Computed values

compound; case; method; remark; sliding energy measured from the AbbA BccB registry [meV per unit cell]; distance from the top atomic plane of the lower layer to the bottom atomic plane of the upper layer [Å]
bilayer of GaSe-type GaInSe2 (Se-Ga-In-Se from the bottom) on GaSe-type GaInSe2 (Se-In-Ga-Se from the bottom) in AbbA AbbA stacking; registry given bottom first, anions in caps; LDA; not checked against measurements; 73.82; 3.829